Compound; Symmetry; Case; Method; Calculated lowest direct bandgap [eV]
In₂GeSiO₇; Cm, monoclinic; +2% biaxial strain in the (010) plane; HSE06@PBE; 4.149